Nb2V10Au3Hg (space group Pmmm), (001) surface by PBEsol => surface energy per unit area 2.37 J m-2
Hf9Zn7 (space group Pm-3m), (110) surface by r2SCAN => surface energy per unit area 1.82 J m-2
LaNbSn₂ (space group I4/mmm) by r2SCAN => magnetic moment per atom 0.00 Bohr magnetons per atom
SrCoO₂F (space group P1̄) by r²SCAN+U => heat of formation -2.50 eV atom⁻¹
ThCr2Si2-type LaNi₂As₂(102) slab, spin-paired calculation by r2SCAN => surface energy per unit area 0.84 J m-2
BeSn₂N₂ (space group Pm) by r2SCAN => density 6.37 g/cm3, energy relative to competing phases 97 meV per atom, cohesive energy Ec 4.29 eV atom⁻¹, DOS at EF 0.09 per eV per atom
AsTeF (space group P-1) by r²SCAN+rVV10 => average volume per atom 23.8 Å³/atom
MnAs₂O₆ (space group P3̄1m) by r2SCAN => spin-spiral energy gain over the lowest collinear state 0.2 meV per magnetic atom
LiCo₂Ge (space group Fm3̄m), double counting: fixed, bands: r2scan, kelvin: 600 by r²SCAN+DMFT at 600 K with a fixed double counting, paramagnetic => paramagnetic DMFT band gap 0.0 eV, effective mass enhancement from dynamical mean-field theory 1.43, DMFT Sommerfeld coefficient per mole of formula units 4.9 mJ/(mol K²), largest long-lived local moment along one axis in paramagnetic DMFT 0.13 Bohr magnetons, largest equal-time local moment along one axis in DMFT 1.35 Bohr magnetons
Ti2SnO4 (space group Pmma) by PET-OMat, harmonic, on a structure that the potential relaxed and DFT didn't => lowest zone-center optical phonon frequency (MLIP, imaginary shown as negative) -90 1/cm, MLIP highest zone-center phonon frequency without the non-analytical correction 828 1/cm, MLIP-predicted frequency of the softest cell-doubling mode (negative for an unstable mode) -90 1/cm, frequency of the most unstable phonon mode with a machine-learned interatomic potential (negative, or 0 if all modes are stable) -90 1/cm, upper limit of the phonon spectrum predicted by an ML potential 839 1/cm
VCo₃Be₂ (space group P3̄m1), double counting: fixed, bands: r2scan, kelvin: 600 by r²SCAN+DMFT at 600 K with a fixed double counting, paramagnetic => paramagnetic DMFT band gap 0.0 eV, effective mass enhancement from dynamical mean-field theory 1.26, DMFT Sommerfeld coefficient per mole of formula units 3.3 mJ/(mol K²), largest long-lived local moment along one axis in paramagnetic DMFT 0.06 Bohr magnetons, largest equal-time local moment along one axis in DMFT 1.75 Bohr magnetons
Sc₂Sn₂O₅ (space group R3̄m) by r²SCAN+rVV10 => density 5.55 g/cm3, energy relative to competing phases 228 meV per atom, cohesive energy Ec 5.89 eV atom⁻¹